{"compound": "amorphous SiO2 with 1.4 free OH per nm²", "system": "ligand transfer O* + NbF5 → O-NbF4* + F*, which hands F to a top Si atom (originally bonded to 4 O), 1.45 nm² cell", "method": "HSE06-D3(BJ)//r²SCAN+rVV10", "remark": "not checked against measurements; a lower path may exist; one patch of a glass that a learned potential made; the site is in a strained three-membered ring; the surface is metastable, as it has a lower form", "activation barrier (from the adsorbed state) [eV]": 1.15, "transition-state energy (relative to the separated reactants) [eV]": 0.12, "reverse barrier [eV]": 1.63, "overall barrier (largest rise from any state to a later one) [eV]": 1.15}